First-principles data

MnPtNi₂ (Pmm2) by DFT (PBE) => longest center-to-vertex distance in the Pt coordination polyhedron 2.744 angstrom
Y₂PdInSn₄ (P4/mmm) by DFT-LDA => near-Fermi-level density of states (DOS, window half-width ≈ 0.2 eV) 0.483 states/eV per atom
Ir₂NiSi₆ (I4/mmm) by DFT (PBEsol) => near-Fermi-level density of states (DOS, window half-width ≈ 0.2 eV) 0.271 states/eV per atom
SnGeHf₂O₈ (Cmm2), at 4 GPa by PBE0 => theoretical minimum direct band gap 4.924 eV
Cd₂HgZnS₄ (P3m1), ordered, space group P3m1, 20% unlike pairs by DFT (PBEsol) => theoretical band gap Eg 0.55 eV
Ti₄NbN₅ (C2/m), under uniaxial strain of +1% in the [100] direction by GFN1-xTB (tight binding) => cell volume per atom 8.6 Å3/atom
CdAuAlSe4 (R3m) by DFT (PBEsol) => near-Fermi-level density of states (DOS, window half-width ≈ 0.2 eV) 0.361 states/eV per atom
I-AuBr (I41/amd) by r2SCANh => theoretical band gap Eg 2.69 eV
NaLaHf2O6 (Pmm2) by DFT (PBEsol) => cell volume per atom 13.5 Å3/atom
Ga₂AsSb (Cm) by PET-OMat-S (machine-learned potential) => enthalpy of formation 0.02 eV per atom
Re₃VS₅Se₃ (P3m1) by DFT (PBE) => magnetic moment per atom 0.00 μB per atom
B₆N₅As (P6̄m2), keeping the B₆N₅P lattice by GFN1-xTB (tight binding) => theoretical band gap Eg 0.00 eV
Zn₄SSe₃ (Pmm2), at 6 GPa by rev-vdW-DF2 => lattice constant a 3.510 angstrom, unit-cell parameter b 3.564 angstrom, c-axis length 11.70 angstrom, crystal density 6.019 g/cm3, avg. NN distance rNN 2.487 angstrom, shortest Se nearest-neighbour distance 2.527 angstrom
In₈P₃As₅ (Amm2), ordered, space group Amm2, 54% unlike pairs by r2SCAN meta-GGA => cell volume per atom 27.4 Å3/atom
NbW₄ (Fmmm), under uniaxial strain of -1% in the [010] direction by PET-OMat-S (machine-learned potential) => cell volume per atom 16.5 Å3/atom
Au₄PF (P4̄3m) by r2SCANh => theoretical minimum direct band gap 1.373 eV